DFT results

Crystal & Space group & Case & Functional & Remark & Result \\
\hline
Cu3Al4 & R3m & (11-20) surface, 6.8 Å film & LDA & doubtful: it includes the strain energy of another functional's geometry & surface energy 1.34 J/m² \\
HfZr7S4 & Cmc21, #36 & far pair & LDA & doubtful: it includes the strain energy of another functional's geometry & interaction energy of the pair (negative for attraction) -0.005 eV \\
PdNiGeSi & Pmn21 & (100) surface, 5.0 Å film & r²SCAN & doubtful: the average over energy may be far from the value at the Fermi level itself, and can even change the other way & density of states within about 0.2 eV of the Fermi level 0.361 states/eV per atom \\
PtBi2Se & R-3m & (11-20) surface, 5.9 Å film & HSE06 & - & density of states within about 0.2 eV of the Fermi level 0.410 states/eV per atom \\
V2MoRu & P4/mmm & neutral V vacancy, 32-atom cell, from the pure elements & vdW-DF2 & doubtful: it includes the strain energy of another functional's geometry & formation energy 1.77 eV \\
CsLiTlBi & R3m & (11-20) surface, 4.9 Å film & optB88-vdW & doubtful: it includes the strain energy of another functional's geometry & surface energy 0.34 J/m² \\
Ta5VSn2 & P-4m2, #115 & - & HSE06 & - & density of states within about 0.4 eV of the Fermi level 0.824 states/eV per atom \\
Ni2CuIn & I-4m2, #119 & (100) surface plane, 5.6 Å film & GGA-PBEsol & - & density of states within about 0.2 eV of the Fermi level 1.018 states/eV per atom \\
Rh3Pt & P63/mmc, #194 & (0001) surface plane, 8.8 Å film & r²SCAN & - & mean distance to the nearest neighbour 2.688 Å; distance between the film's outermost nuclei 6.697 Å; shortest distance between two atoms 2.672 Å \\
HfNbAg & - & (100) thin film, about 8 Å thick, with Cu for the outermost Ag & HSE06 & - & density of states within about 0.2 eV of the Fermi level 0.665 states/eV per atom \\
Zr2PdAl & P4/mmm, #123 & (110) surface plane, 8.5 Å film & r²SCAN & - & calculated band gap 0.00 eV \\
Pd10ZnCuBi2 & I4/mmm, #139 & - & PET-OMat-S (machine-learned potential) & - & formation energy -0.21 eV per atom \\
Sc6Ag5Sn & - & (001) thin film, about 7 Å thick ({110} on the underlying cubic axes), with Cd for the outermost Ag & HSE06 & - & work function 4.06 eV \\
wurtzite SiGe & P63mc & - & r²SCAN & - & shear modulus (Hill average) 63.79 GPa; Young's modulus (Hill average) 152.8 GPa; elastic constant C11 179.9 GPa; elastic constant C12 44.51 GPa; elastic constant C13 25.93 GPa; elastic constant C33 206.5 GPa \\
PbAtI & Cm, #8 & - & rVV10 & - & bulk modulus 17 GPa \\
Sr2CdTeO6 & C2/m, #12 & (010) surface plane, 5.7 Å film & GGA-PBEsol & - & electron affinity 4.54 eV \\